DFT results

## CuAuLu2 (space group Pmc21)
PET-MAD-S 1.6 (machine-learned potential) results
lowest optical-branch frequency at the BZ center (negative for an imaginary mode): 57.67 cm-1

## RuNaRbF6 (space group P312)
DFT-r2SCAN results
remark: doubtful: the run may have ended in a false, metastable or unconverged electronic or spin state
lowest optical-branch frequency at the BZ center (negative for an imaginary mode): -1002 cm-1

## Co3Ag4Cu5 (space group P3m1)
SevenNet-0 (machine-learned potential) results
lowest optical-branch frequency at the BZ center (negative for an imaginary mode): 20.24 cm-1

## Rb2Zn2PAs (space group P3m1)
PET-MAD-S 1.6 (machine-learned potential) results
lowest optical-branch frequency at the BZ center (negative for an imaginary mode): -27.77 cm-1

## Ga6ScMg (space group P4/mmm)
DFT-PBEsol results
lowest optical-branch frequency at the BZ center (negative for an imaginary mode): 68.32 cm-1

## FeCo7 (space group Pmmm)
MEAM (force field) results
lowest optical-branch frequency at the BZ center (negative for an imaginary mode): 101.2 cm-1

## WTiS2Se2 (space group P-3m1)
rVV10 results
lowest optical-branch frequency at the BZ center (negative for an imaginary mode): 34.48 cm-1

## CoTeCl (space group P21/m)
rev-vdW-DF2 results
lowest optical-branch frequency at the BZ center (negative for an imaginary mode): 101.8 cm-1

## C3H5AuFAs (space group P21/m)
r2SCAN+D3(BJ) results
remark: doubtful
lowest optical-branch frequency at the BZ center (negative for an imaginary mode): -207.3 cm-1

## Fe6GaSi (space group P-6m2)
SevenNet-l3i5 (machine-learned potential) results
lowest optical-branch frequency at the BZ center (negative for an imaginary mode): 92.26 cm-1

## RhBaSi (space group P213)
PET-OMat-S (machine-learned potential) results
lowest optical-branch frequency at the BZ center (negative for an imaginary mode): 57.55 cm-1

## C8H2Br4O4 (space group C2/m)
rVV10 results
lowest optical-branch frequency at the BZ center (negative for an imaginary mode): 45.08 cm-1

## Pt4Co5 (space group I4/mmm)
EAM (force field) results
lowest optical-branch frequency at the BZ center (negative for an imaginary mode): 91.74 cm-1

## ZrHfSi2 (space group P4/mmm)
DFT-r2SCAN results
lowest optical-branch frequency at the BZ center (negative for an imaginary mode): 99.42 cm-1

## CdMgSeTe (space group R3m), -2% (10-10) biaxial strain
DFT-PBEsol results
lowest optical-branch frequency at the BZ center (negative for an imaginary mode): 32.90 cm-1

## Ni3Cu2Co2 (space group Cm)
SevenNet-l3i5 (machine-learned potential) results
lowest optical-branch frequency at the BZ center (negative for an imaginary mode): 135.0 cm-1